DFT results

Calculations on gaseous RuH(PF3) (name: hydrido(trifluorophosphine)ruthenium) with ωB97X-D3(BJ) yield a Hirshfeld charge on the Ru atom of 0.20 e, a Hirshfeld charge on the H atom of -0.10 e, a Hirshfeld charge on the trifluorophosphine ligand of -0.10 e, a Hirshfeld spin population on the Ru atom of 0.98, a Hirshfeld spin population on the H atom of -0.01 and a Hirshfeld spin population on the trifluorophosphine ligand of 0.03.
With ωB97X-D3(BJ), we obtain for gaseous RuCpCl(CO)⁻ (doublet, anion of: carbonylchloro(cyclopentadienyl)ruthenium) a Hirshfeld charge on the Ru atom of 0.20 e, a Hirshfeld charge on the cyclopentadienyl ligand of -0.42 e, a Hirshfeld charge on the Cl atom of -0.47 e, a Hirshfeld charge on the carbonyl ligand of -0.31 e, a Hirshfeld spin population on the Ru atom of 0.76 and a Hirshfeld spin population on the cyclopentadienyl ligand of 0.12.
With ωB97X-D3(BJ), we obtain for gaseous Ru(CO)4(PH3) (name: tetracarbonyl(phosphine)ruthenium) a Hirshfeld charge on the Ru atom of 0.11 e, a least positive Hirshfeld charge on one carbonyl ligand of -0.10 e, a most positive Hirshfeld charge on one carbonyl ligand of -0.02 e and a Hirshfeld charge on the phosphine ligand of 0.12 e.
With ωB97X-D3(BJ), we obtain for gaseous RuH2Cl2⁺ (quartet, rearranged, cation of: dichlorodihydridoruthenium) a Hirshfeld charge on the Ru atom of 0.64 e, a least positive Hirshfeld charge on one H atom of 0.00 e, a most positive Hirshfeld charge on one H atom of 0.20 e, a least positive Hirshfeld charge on one Cl atom of 0.01 e, a most positive Hirshfeld charge on one Cl atom of 0.14 e and a Hirshfeld spin population on the Ru atom of 2.54.
With ωB97X-D3(BJ), we obtain for gaseous RuI2(CO)2 (name: dicarbonyldiiodoruthenium) a Hirshfeld charge on the Ru atom of 0.35 e, a Hirshfeld charge on each I atom of -0.20 e and a Hirshfeld charge on each carbonyl ligand of 0.02 e.
With ωB97X-D3(BJ), we obtain for gaseous Ru(dmpd)⁺ (singlet, cation of: (2,4-dimethylpentadienyl)ruthenium) a Hirshfeld charge on the Ru atom of 0.61 e and a Hirshfeld charge on the 2,4-dimethylpentadienyl ligand of 0.39 e.
With ωB97X-D3(BJ), we obtain for gaseous Ru(CO)(CNMe)⁻ (doublet, anion of: carbonyl(methyl isocyanide)ruthenium) a Hirshfeld charge on the Ru atom of -0.15 e, a Hirshfeld charge on the carbonyl ligand of -0.42 e, a Hirshfeld charge on the methyl isocyanide ligand of -0.43 e, a Hirshfeld spin population on the Ru atom of 0.62, a Hirshfeld spin population on the carbonyl ligand of 0.17 and a Hirshfeld spin population on the methyl isocyanide ligand of 0.21.
Calculations on gaseous Ru(allyl)2 (name: bis(allyl)ruthenium) with ωB97X-D3(BJ) (remark: a ground state's spin is unsure) yield a Hirshfeld charge on the Ru atom of 0.36 e and a Hirshfeld charge on each allyl ligand of -0.18 e.